compound; case; method; remark; stable defect charge from VBM to CBM of amorphous InGaZn₄O₇ [e]
Sn replacing Zn near the interface of an amorphous Al₂O₃ layer on amorphous InGaZn₄O₇; at a depth of 0.3 Å in amorphous InGaZn₄O₇ from interface 1; HSE06; "one site in one model; shallow levels aren't counted"; 2